Formula & System & Theory & Result \\
\hline
conversion of CuCl(g) and SiCl3(g) into Cu(g) and SiCl4(g) via abstraction & - & ωB97X-D3(BJ) & distance between the Cu and Cl atoms of the reacting bond in the first reactant 2.08 angstrom; BO_Mayer(Cu–Cl) of the reacting bond in reactant 1 0.94; Cu Hirshfeld charge (first reactant) 0.42 e \\
gas-phase ligand exchange Cu(acac)2 + SiH2Cl2 → Cu(acac)Cl + SiH2ClOC(CH3)(CHC(CH3)(O)) & acac: acetylacetonate & ωB97X-D3(BJ) & new Cu–Cl bond length in the first product 2.11 angstrom; Mayer bond order (MBO) of the newly formed Cu–Cl bond in the first product 1.03; q_Hirshfeld(Cu) in product 1 0.61 e; r_Si–O (new bond in product 2) 1.72 angstrom; Si–O Mayer bond order in the second product (new bond) 1.38; Hirshfeld charge on Si in the second product 0.35 e \\
saddle point for the gas-phase CuCl + SiH2Cl2 → CuH + SiHCl3 ligand-exchange reaction & on the S = 0 spin surface & ωB97X-D3(BJ) & interatomic distance R(Cu-Cl) of the cleaving bond 2.12 angstrom; Mayer bond order for the Cu-Cl bond being cleaved 0.74; interatomic distance R(Si-H) of the cleaving bond 2.59 angstrom; Mayer bond order for the Si-H bond being cleaved 0.11; forming Cu–H bond length 1.48 angstrom; Mayer's bond order for the nascent copper-hydrogen bond 0.82 \\
reactant complex (RC) for the insertion reaction CuCl + SiCl2 → Cu(SiCl3) in the gas phase & singlet spin state & ωB97X-D3(BJ) & r(Cu–Cl) of the scissile bond 2.10 angstrom; Mayer bond order for the copper–chlorine bond that undergoes cleavage in the reaction 1.00; Cu–Si separation for the bond created by the reaction 2.17 angstrom; Cu-Si Mayer bond order (bond formed by the reaction) 1.02; Si–Cl separation for the bond created by the reaction 4.27 angstrom; Si-Cl Mayer bond order (bond formed by the reaction) 0.07 \\
gaseous CuCl(vtms) & name: chloro(vinyltrimethylsilane)copper & ωB97X-D3(BJ) & distance between Cu and Cl 2.099 angstrom; distance from the Cu centre to the nearest ligand C atom 2.051 angstrom; largest Cu–C separation between centre and ligand 2.077 angstrom; Cl-Cu-vtms angle 175 degrees \\
gaseous CuCl(OH2) & name: aquachlorocopper & ωB97X-D3(BJ) & distance between Cu and Cl 2.082 angstrom; distance between Cu and O 1.969 angstrom; ∠Cl–Cu–O 179 degrees \\
the gas-phase insertion CuCl + SiH2 → Cu(SiH2Cl) & - & ωB97X-D3(BJ) & distance between the Cu and Cl atoms of the reacting bond in the first reactant 2.08 angstrom; BO_Mayer(Cu–Cl) of the reacting bond in reactant 1 0.94; Cu Hirshfeld charge (first reactant) 0.42 e \\
exit-channel complex of the gas-phase CuCl + Si2Cl6 → Cu(SiCl3) + SiCl4 silylation & singlet spin state & ωB97X-D3(BJ) & r(Cu–Cl) of the scissile bond 3.28 angstrom; Mayer bond order for the copper–chlorine bond that undergoes cleavage in the reaction 0.02; Si–Si distance (breaking bond) 4.58 angstrom; Mayer index for the Si–Si bond that undergoes scission 0.00; Cu–Si separation for the bond created by the reaction 2.24 angstrom; Cu-Si Mayer bond order (bond formed by the reaction) 1.00 \\